First-principles data

1. MoTiNb2 (Fm-3m), at the lattice parameters of Nb2WMo: DFT (r2SCAN) density of states within about 0.2 eV of the Fermi level 1.451 states/eV per atom, mean Fermi velocity 4.518 10⁵ m/s, Drude plasma energy (mean over directions) 7.615 eV, resistivity times mean free path, ρλ (mean over directions) 4.510 10⁻¹⁶ Ω m²